Computed values

crystal, symmetry, theory, remark, "m*_DOS,h (HSE06) [m_0]"
BeGa2S4, I-42m, "HSE06 with spin-orbit coupling where it matters, at 300 K", -, 1.33
Cd4BeS5, I-4, "HSE06 with spin-orbit coupling where it matters, at 300 K", -, 1.57
AgCuInGaTe4, I-4, "HSE06 with spin-orbit coupling where it matters, at 300 K", -, 0.43
FeSi-type ruthenium monosilicide, P2_13, "HSE06 with spin-orbit coupling where it matters, at 300 K", -, 2.49
BeGeAs2, I-42d, "HSE06 with spin-orbit coupling where it matters, at 300 K", -, 0.40
AgCuCdSiTe4, I-4, "HSE06 with spin-orbit coupling where it matters, at 300 K", -, 0.56
pyrite-type ruthenium disulfide, -, "HSE06 with spin-orbit coupling where it matters, at 300 K", -, 9.22
TlHoTe2, R-3m, "HSE06 with spin-orbit coupling where it matters, at 300 K", without spin-orbit coupling, 0.20